Calculated properties

Cu0.75Ag1.25CdGeS4 (Pmn2_1, no. 31), chemically disordered alloy
functional: DFT-HSE06
computed band gap: 1.6 eV

Ag0.75Cu2.25PS4 (Pmn21), random alloy
functional: DFT-HSE06
computed band gap: 2.3 eV

ScCuGe (P-62m, no. 189)
functional: DFT-r2SCAN
computed band gap: 0.0 eV

KSnP (P6_3mc, no. 186)
functional: r2SCAN+rVV10
computed band gap: 1.2 eV